First-principles data

Calculations on Bi2O2S (space group I4/mmm) with LDA yield a computed Eg (direct) of 1.565 eV.

With HSE06, we obtain for LuCrO3 (space group R-3c) a computed Eg (direct) of 4.624 eV and a largest on-site spin moment of 2.827 μB. In the lab, LuCrO3 (orthorhombic perovskite, Pnma) shows an ordered moment of 2.5 μB (for Cr, neutron diffraction).

Calculations on monoclinic ordered Si0.5Ge2.5N4 (space group Pm, #6) (+1.5% (010) biaxial strain) with r²SCAN yield a computed Eg (direct) of 2.636 eV.

With HSE06, we obtain for tetragonal ordered Zr0.5Hf0.5O2 (space group I4_1/a, #88) a computed Eg (direct) of 5.972 eV.

Calculations on Sc2GaN3 (space group Immm) (+3.6% uniaxial strain along [100]) with LDA yield a computed Eg (direct) of 1.519 eV.

With revPBE, we obtain for tetragonal Ag2YInSe4 (space group I-4, #82) a computed Eg (direct) of 1.101 eV.

Calculations on triclinic YTaBr7Cl (space group P1, #1) (+1.2% (100) biaxial strain) with PBE+D3(BJ) yield a computed Eg (direct) of 1.505 eV.

With PBE0@PBE, we obtain for orthorhombic BC2P (space group P222_1, #17) (-2.4% strain applied along the [100] axis) a computed Eg (direct) of 2.479 eV.